DFT results

r2SCAN run on Rb2Pu3IrO12 [C2] finished: net magnetic moment μ = 0.28 μB per atom
r2SCAN+U run on Cu2(HF)2(HF2)F2 [C2/c, No. 15] finished: net magnetic moment μ = 0.09 μB per atom
r2SCAN run on HfMnSi [P-62m, No. 189] finished: net magnetic moment μ = 0.88 μB per atom
r2SCAN run on Ca4IrGe [C2/c, No. 15] finished: net magnetic moment μ = 0.06 μB per atom